Simulation summary

According to MS0, Mg5Zn3O8 (Pm) (remark: doubtful: it includes the strain energy of another functional's geometry) has an energy of mixing from ZnO and MgO in the R3m structure of -10.61 meV/atom.